According to r2SCAN+rVV10, TlPbNdBr6 (P-31c) (remark: 4f levels left out) has a theoretical band gap with spin-orbit coupling of 3.08 eV and a theoretical least direct gap with spin-orbit coupling of 3.08 eV. At the r2SCAN+rVV10 shifted to the HSE06 gap level, CaGeSe₂ (P2₁/m) shows a direct absorption at 589 nm of 16 per μm. According to r2SCAN+rVV10 with HSE06 band edges, a cubic ZnS(110)/SiGe(110) stack, fit 2 (remark: this method missed its lab check) has a conduction offset (film less substrate) of 0.35 eV. At the r2SCAN + SOC level, holes in SrBe3O4 (P-62c) shows a highest power factor over relaxation time (900 K) of 44 ×10¹⁰ W/(m K² s). According to r²SCAN, Cu14AuSn (Amm2) has a field gradient Vzz (Au) of -10.1 ×10²¹ V/m², a field gradient's asymmetry (Au) of 0.48, a quadrupole coupling size (Au) of 133 MHz and a highest NQR line (Au) of 69.1 MHz. At the r2SCAN with HSE06 band edges level, substitutional nitrogen on the oxygen site in ScEr₃K₄O₈ (R3̄m) (Wyckoff site 18h, x = 0.16, y = 0.84, z = 0.56, growth conditions giving the lowest defect formation energy) (remark: further charges may be stable) shows a formation energy with Fermi level at valence band top (charge +2) of 0.50 eV. According to r²SCAN, GaRbH₂ (Pnma) (at T = 300 K) has a heat capacity weighted anharmonic linewidth percent of frequency of 2.9. At the r2SCAN with HSE06 band edges level, substitutional tin on the antimony site in antimonous sulfate (P2₁/c) (Wyck. 4e, frac. coords 0.12 0.2 0.44, defect's lowest-energy growth limit) shows a formation energy with Fermi level in mid gap of 0.10 eV. According to r2SCAN+U, MnNa₆F₁₂ (P1̄) has a magnetic moment of 0.05 μB per atom. At the r2SCAN+rVV10 level, NaPb2LaS4 (I4/mmm) shows a rms displacement along one axis at 298 K (Na) of 0.143 Å, a rms displacement along one axis at 298 K (Pb) of 0.109 Å, a rms displacement along one axis at 298 K (La) of 0.094 Å and a rms displacement along one axis at 298 K (S) of 0.106 Å. At the r2SCAN + SOC level, VCoGa (P63/mmc) shows an orbital moments (spins along c, Co) of 0.028 μB and an orbital moments (spins along a, Co) of 0.037 μB. At the r2SCAN+rVV10 level, UCr₂Tl₃Te₆ (C2/m) shows a states at the Fermi level per eV per atom of its element (Te 5p) of 0.12. At the r2SCAN + SOC level, ZnFe₅Ti₄ (P4/mmm) shows an orbital moments (spins along c, Zn) of -0.003 μB and an orbital moments (spins along a, Zn) of -0.002 μB. According to r2SCAN + SOC, CuTaS3 (Pnma) (remark: The undoped crystal's own electrons and holes change the coefficient by 10 μV/K or more up to 10¹⁹ per cm³ at 600 K and up to 10²⁰ at 900 K, and the second set's often at heavier doping and lower temperature too. Those values, of which some even have their sign reversed, hang on the gap, and on giving electrons and holes the same relaxation time. r2SCAN usually makes a gap too narrow) has a undoped Seebeck coefficient (c, 300 K) of 4 μV/K. At the r²SCAN level, PbHgCa (P6₃/mmc) shows a quadrupole coupling size (Hg) of 212 MHz and a highest NQR line (Hg) of 106 MHz. At the r²SCAN level, Pt₂PdB (Imma) shows a field gradient Vzz (Pt) of 5.78 ×10²¹ V/m² and a field gradient's asymmetry (Pt) of 0.47. At the r2SCAN + SOC level, Al₉Fe₂Ca (P6/mmm) shows a magnetic anisotropy constant of 0.060 MJ/m³ and a magnetic anisotropy energy of 0.039 meV per magnetic atom. At the r2SCAN+rVV10 with HSE06 band edges level, a MgSc₂S₄(100)/Ba₂HfS₄(001) stack (remark: this method missed its lab check) shows a valence offset (film less substrate) of -0.18 eV and a conduction offset (film less substrate) of 0.80 eV. According to r2SCAN + SOC, GaRh₅Mg₂B₂ (P4/mbm) (remark: The undoped crystal's own electrons and holes change the coefficient by 10 μV/K or more up to 10²¹ per cm³ at 300 K, up to 10²¹ at 600 K and up to 10²¹ at 900 K, and the second set's often at heavier doping and lower temperature too. Those values hang on the overlap, and on giving electrons and holes the same relaxation time. r2SCAN can close a real gap) has a undoped Seebeck coefficient with scattering by density of states (300 K) of 7 μV/K and a undoped Seebeck coefficient with scattering by density of states (600 K) of 12 μV/K. At the revTPSS level, α-trimagnesium diantimonide shows a formation energy of -0.41 eV per atom. When Mg3Sb2 (P-3m1) is measured, the formation enthalpy is -300.1 kJ/mol, or -0.6221 eV/atom. According to r2SCAN + SOC, Co₉FeV₂ (P4/mmm) has a magnetic anisotropy constant of -0.12 MJ/m³ and a magnetic anisotropy energy of -0.0082 meV per magnetic atom. At the r2SCAN + SOC level, RuCoScY (F4̄3m) shows an orbital moments (spins along [1 −1 1], Y) of -0.002 μB and an orbital moments (spins along [110], Y) of -0.003 μB. According to r2SCAN with HSE06 band edges, a germanium-site vacancy in Zn₂GeSiN₄ (I4̄) has a unpaired electrons (charge -2) of 2. According to r²SCAN, Cr₂Ta (P6₃/mmc) has a colour CIELAB (a*) of -1.